First-principles data

Within r2SCAN+U and HSE06, 1T-Li2MnO2 is found to have an ε(0) of 13.